DFT results

formula & space group & system & method & remark & result \\
\hline
ordered Mg$_{0.5}$Zn$_{0.5}$Se & Pna2$_1$ & interstitial H atom & HSE06 & - & (+1/-1) transition level above the valence band 1.81 eV; (+1/-1) transition level below the conduction band 1.31 eV \\
zinc-blende InP & F-43m & Sn on In's site next to a vacancy of In & HSE06 & Sn_In–v_In can rearrange into a lower defect; shallow levels aren't counted & minimum stable defect charge q -2 e \\